First-principles data

We ran HSE06 on r2SCAN geometries on ZnO (space group P63mc) doped with 2.6×10²¹ cm⁻³ Mo (6.25% of the Zn sublattice) (neutral dopant superlattice, lattice fixed at the undoped r2SCAN value, C_s site, without SOC) (remark: not checked against measurements; another form is close in energy, and other methods may prefer it; one dopant per cell can't show mixed charge states) and found that its number of delocalised electrons contributed per dopant is 1. When ZnO (space group P63mc) doped with 1.2×10²¹ cm⁻³ Ce (2.78% of the Zn sublattice) (neutral dopant superlattice, lattice fixed at the undoped r2SCAN value, C_s site, without SOC) is calculated with r²SCAN (remark: not checked against measurements; another form is close in energy, and other methods may prefer it; one dopant per cell can't show mixed charge states), the number of delocalised electrons contributed per dopant is 1. When ZnO (P63mc) with Y on 1.39% of the Zn sites (5.9×10²⁰ cm⁻³) (periodic array of neutral dopants, at the undoped r2SCAN lattice, no spin-orbit coupling) is calculated with LAK on r2SCAN geometries (remark: not checked against measurements), the number of delocalised electrons contributed per dopant is 1. When InAlP2 (P-4m2) with 3.12% of the P sites occupied by S (6.8×10²⁰ cm⁻³) (non-SOC calculation, ordered alloy host at its undoped r2SCAN lattice constants, periodic neutral impurity array) is calculated with LAK on r2SCAN geometries (remark: not checked against measurements), the number of delocalised electrons contributed per dopant is 1. We ran TASK on r2SCAN geometries on tantalum-doped Zn2SnO4 (P4122) (Ta on 6.25% of Sn sites, 7.7 × 10²⁰ Ta atoms per cm³) (neutral dopants in a periodic supercell, undoped r2SCAN lattice parameters, without SOC) (remark: not checked against measurements) and found that its number of delocalised electrons contributed per dopant is 1. We ran TASK on r2SCAN geometries on In2O3 (Ia-3) with Si on 1.56% of the In sites (4.8×10²⁰ cm⁻³) (periodic array of neutral dopants, site beside 6 O, at the undoped r2SCAN lattice, site symmetry -3, no spin-orbit coupling) (remark: not checked against measurements; another form is close in energy, and other methods may prefer it) and found that its number of delocalised electrons contributed per dopant is 1. When Te-doped GaAlAs2 (P-4m2, 1.56% of As sites substituted, 3.4×10²⁰ cm⁻³) (non-SOC calculation, ordered alloy host at its undoped r2SCAN lattice constants, periodic neutral impurity array) is calculated with TASK on r2SCAN geometries (remark: not checked against measurements), the number of delocalised electrons contributed per dopant is 1. When rutile GeO2 (P42/mnm) with F on 2.08% of the O sites (1.5×10²¹ cm⁻³) (periodic array of neutral dopants, at the undoped r2SCAN lattice, no spin-orbit coupling) is calculated with TASK on r2SCAN geometries (remark: not checked against measurements), the number of delocalised electrons contributed per dopant is 1. When anatase TiO2 (I41/amd) with F/(F+O) = 0.781% (4.6×10²⁰ cm⁻³) (neutral dopants in a periodic supercell, undoped r2SCAN lattice parameters, without SOC) is calculated with TASK on r2SCAN geometries (remark: not checked against measurements), the number of delocalised electrons contributed per dopant is 1. We ran TASK on r2SCAN+rVV10 geometries on Te-site-doped 2H-MoTe2 (P63/mmc) with an atomic ratio I/(Te + I) of 1% (2.6×10²⁰ cm⁻³) (layered bulk, periodic dopants (q = 0), undoped r2SCAN+rVV10 cell, w/o SOC) (remark: not checked against measurements) and found that its number of delocalised electrons contributed per dopant is 1. When Al-doped ZnSe (F-43m, 6.9×10²⁰ cm⁻³, 3.12% of Zn sites substituted) (neutral dopants in a periodic supercell, undoped r2SCAN lattice parameters, without SOC) is calculated with r²SCAN (remark: not checked against measurements), the number of delocalised electrons contributed per dopant is 1.